First-principles data

Within HSE12, the (100) surface of Mg2MnSe3 [Imm2] (8.4 Å film) (remark: not the ground state) is found to have a largest spin moment on one atom of 4.551 μB. As measured, Mg2GeO4 (olivine structure, Pnma) has a longitudinal speed of sound of 7.31 km/s (polycrystal, bulk density 4.038 g/cm3) and a transverse speed of sound of 4.16 km/s (polycrystal, bulk density 4.038 g/cm3). Mg<sub>2</sub>GeO<sub>4</sub> [P-3m1, No. 164] was studied in GGA-PBEsol, where its elastic constant C33 equals 321.7 GPa, its elastic constant C44 equals 62.86 GPa, its highest zone-centre vibration of the computed cell equals 776.5 cm⁻¹, its Poisson's ratio (Hill average) equals 0.266, its longitudinal speed of sound in a polycrystal equals 7.035 km/s and its transverse speed of sound in a polycrystal equals 3.973 km/s. In experiments on undoped Cu2ZnSiS4 (orthorhombic, wurtzite-derived, Pmn21), the band gap is 3.25 eV. Sb<sub>Si</sub> in orthorhombic Cu<sub>2</sub>ZnSiS<sub>4</sub> (1/4 substitution) was studied in HSE03, where its computed widest gap near the Fermi level equals 1.066 eV, its computed gap between filled and empty levels equals 0.493 eV, its net spin moment of the cell equals 1 μB and its largest spin moment on one atom equals 0.155 μB. Within BEEF-vdW, Ta<sub>2</sub>MnCuPt<sub>12</sub> [I4/mmm, No. 139] is found to have a magnetic moment of 0.3 μB per atom. Within HSE06, Ag<sub>Ir</sub> (next to 4 Ir and 8 Ta) in Ta<sub>3</sub>WIr<sub>4</sub> [Pmmm, No. 47] (1/16 substitution) is found to have a substitution energy of 2.3 eV. Within SevenNet-l3i5 (machine-learned potential), GdDyV<sub>2</sub>O<sub>8</sub> [I-4m2, No. 119] is found to have a volume of 14 Å³ per atom. Within r²SCAN+SOC, the (10-10) surface plane of Sc<sub>6</sub>IrSb<sub>2</sub> [P-62m, No. 189] (13.2 Å thick layer) is found to have a work function of 3.2 eV. Within GGA-PBEsol, neutral Cu<sub>i</sub> in NbWSi<sub>3</sub>C<sub>5</sub> [P3m1, No. 156] (40-atom supercell, elemental reference states) (remark: doubtful: the cells may differ in a second way, such as a distortion that only some of them made, so their differences needn't come from the stated change) is found to have a formation energy of 0.0 eV. MnGa<sub>2</sub>O<sub>4</sub> [C2/m, No. 12] was studied in r²SCAN (remark: not the ground state), where its formation energy equals -2.0 eV per atom. Within LDA, Ga4Te2SeS [Pm] is found to have a formation energy of -0.4 eV per atom. Within r²SCAN, neutral V<sub>Al</sub> (site 1 of 5) in Mo<sub>2</sub>NiAl<sub>9</sub> [P1, No. 1] (36-atom host supercell) is found to have a density of states within about 0.4 eV of the Fermi level of 0.463 states/eV per atom. A neutral C interstitial in V5P3 [P63/mcm] (32-atom cell) was studied in GGA-PBEsol, where its density of states within about 0.4 eV of the Fermi level equals 0.849 states/eV per atom.